Computed values

Within DFT (r2SCAN), aluminum at a substitutional site (AlW) in body-centered cubic tungsten (sublattice concentration 1/32) is found to have a substitution energy of -0.06 eV. Within DFT (r2SCAN), a palladium substitutional on nickel (PdNi) in TbNiBC in P4/nmm, tetragonal (sublattice concentration 1/8) (remark: doubtful: it includes the strain energy of another functional's geometry) is found to have a substitution energy of -0.01 eV. Fe substituting for Sn in fluorite-type PtSn2 in Fm-3m (1 in 16) was studied in SevenNet-0 (machine-learned potential), where its substitution energy equals 1.36 eV. A sulfur substitutional on oxygen (SO) (4-fold site) in HgWO₄ (mercury tungstate) in C2/c, monoclinic (sublattice concentration 1/16) was studied in r2SCAN+rVV10 (remark: doubtful: it includes the strain energy of another functional's geometry), where its substitution energy equals 2.62 eV. A tin substitutional on indium (SnIn) in MgHf₄InC₂ in P6̄m2, hexagonal (sublattice concentration 1/4) was studied in DFT (r2SCAN), where its substitution energy equals -0.25 eV. A tin substitutional on aluminum (SnAl) in Ag₂CuAl in P4mm, tetragonal (sublattice concentration 1/8) was studied in hybrid DFT (HSE06), where its substitution energy equals 0.85 eV. Within r2SCAN+D3(BJ), a sulfur substitutional on oxygen (S_O) (site 2 of 2) in trirutile Ta₂VO₆ (sublattice concentration 1/24) (remark: not the ground state) is found to have a substitution energy of 4.61 eV. Within hybrid DFT (HSE06), a phosphorus substitutional on carbon (PC) (site 2 of 2) in Hf₅Ga₂C₃ in C2/m, monoclinic (sublattice concentration 1/9) is found to have a substitution energy of 0.63 eV.